Crystal  Symmetry  Method  Result  measured
Rh9 Ti2 W1  R3m, rhombohedral  r²SCAN  bare Drude plasma energy 4.65 eV; smallest eigenvalue of the unscreened plasma frequency tensor 3.93 eV; first (lowest) plasmon energy 10.06 eV; solar absorptance of an opaque sample 35 %; daylight transmittance of a 10 nm film 8 %; hyperbolic bandwidth 0.00 eV  -
Au2 Ba8 Rh1 Sb1  P2/m, monoclinic  r²SCAN  Fermi-level density of states g(EF) in the presence of SOC 0.62 per eV per atom  -
Cl6 Cu1 Ra2  P2₁/c, monoclinic  r²SCAN+rVV10 shifted to the HSE06 gap  nb(589 nm) 1.76; refractive index n at 3° from [100] (λ = 589 nm) 1.80; principal refractive index at 589 nm (axis nearly normal to the ab plane) 1.84  -
Sc2ZrS  R3m  r²SCAN  ⟨q_Bader⟩(Sc) 1.27 e; ⟨q_Bader⟩(Zr) -0.84 e; ⟨q_Bader⟩(S) -1.59 e  -
Mo1 Ti1 V4  F-43m, cubic  r²SCAN  electric field gradient Vzz at Ti 0.00 ×10²¹ V/m²; electric field gradient Vzz at V 3.66 ×10²¹ V/m²; electric field gradient asymmetry η at the vanadium nucleus 0.00; V quadrupolar coupling magnitude 4.60 MHz; frequency of the uppermost V NQR line 0.986 MHz; electric field gradient Vzz at Mo 0.00 ×10²¹ V/m²  -
monoclinic vanadium ditelluride  C2/m, monoclinic  r²SCAN+rVV10  density of states at the Fermi level 0.53 per eV per atom  -
rubidium chlorochromate  P2₁/c, monoclinic  r²SCAN  elastic modulus c44 7.4 GPa; elastic modulus c55 6.0 GPa; elastic modulus c66 7.4 GPa; elastic modulus c15 2.4 GPa; elastic modulus c25 0.2 GPa; elastic modulus c35 0.6 GPa  -
Al3 Cu4  R-3, rhombohedral  r²SCAN  interband part of Im ε(ω) at a photon energy of 3 eV 17; interband part of Im ε(ω) at a photon energy of 5 eV 5.6  -
Li1 Se3 Sr1 Y1  C2/m, monoclinic  r²SCAN+rVV10  4d orbital population per Y atom (occupied states) 1.8; 4p orbital population per Se atom (occupied states) 5.1; centre of gravity of the occupied Se 4p states with respect to the top of the valence band -1.79 eV  -
Cl4 In2 K1 Tl1  P2/m, monoclinic  r²SCAN+rVV10  ΔEf -1.32 eV/atom  -
tricobalt boride  Cmcm, orthorhombic  r²SCAN  interband part of Im ε(ω) at a photon energy of 3 eV 15; interband part of Im ε(ω) at a photon energy of 5 eV 7.2  -
Ir1 Rh3 V4  Pmc2₁, orthorhombic  r²SCAN  magnitude of the spin contribution to the vanadium magnetic moment in the presence of SOC 0.38 μB  -
La2Ir4CuGe3  P-4m2  r²SCAN  ρ × λ (worst axis) 42.6 ×10⁻¹⁶ Ω m²  -
K3Ac3SnS8  R-3m  r²SCAN+rVV10  mean atoms-in-molecules (AIM) basin volume for K 21.9 Å3; mean atoms-in-molecules (AIM) basin volume for Ac 25.5 Å3; mean atoms-in-molecules (AIM) basin volume for Sn 15.7 Å3; mean atoms-in-molecules (AIM) basin volume for S 36.1 Å3  -
Ga3 Ge1 La1  Cmcm, orthorhombic  r²SCAN  V/N 21.0 Å³/atom  -
Ba2 O3 Zr1  Immm, orthorhombic  r²SCAN  minimum Zr–O interatomic distance 2.09 angstrom; minimum Ba–O interatomic distance 2.74 angstrom  -
F6 Pd1 Sr1  R-3, rhombohedral  r²SCAN + SOC  r2SCAN band gap with spin-orbit coupling 2.69 eV  -
Al2 Ca1 Pt1 Si1  I4mm, tetragonal  r²SCAN  bare Drude plasma energy 4.70 eV; smallest eigenvalue of the unscreened plasma frequency tensor 4.01 eV; first (lowest) plasmon energy 15.73 eV; solar absorptance of an opaque sample 48 %; daylight transmittance of a 10 nm film 18 %; hyperbolic bandwidth 0.00 eV  -
hexagonal yttrium orthoferrite  P6₃/mmc, hexagonal  GW (G0W0@r²SCAN)  calculated Eg^dir 2.35 eV; calculated energy gap including spin-orbit interaction 2.30 eV; quasiparticle residue at the top of the valence band 0.69; Z factor at the conduction band edge 0.64  YFeO3 (Pnma): band gap 2.58 eV, band gap 2.6 eV
Fr3 O8 Ru2  R-3m, rhombohedral  r²SCAN  on-site magnetic moment m_Ru 0.59 μB  -
As1 Rh1 Sn1  P2₁/c, monoclinic  r²SCAN  As quadrupolar coupling magnitude 66.0 MHz; frequency of the uppermost As NQR line 34.5 MHz  -
ordered Nb₇W₀.₅Mo₀.₅  Cmmm, orthorhombic  r²SCAN  bare Drude plasma energy 6.87 eV; smallest eigenvalue of the unscreened plasma frequency tensor 5.97 eV; first (lowest) plasmon energy 10.64 eV; plasmonic figure of merit −ε′/ε″ at 633 nm 0.13; solar absorptance of an opaque sample 31 %; daylight transmittance of a 10 nm film 19 %  -
Cu3 F12 Rb2 Sr1  C2/m, monoclinic  r²SCAN  ⟨q_Bader⟩(Rb) 0.93 e; ⟨q_Bader⟩(Sr) 1.74 e; ⟨q_Bader⟩(Cu) 1.66 e; ⟨q_Bader⟩(F) -0.72 e  -
Ag1 Ca2 Fe1 N1  P4/mmm, tetragonal  r²SCAN  ρ × λ (worst axis) 20.1 ×10⁻¹⁶ Ω m²  -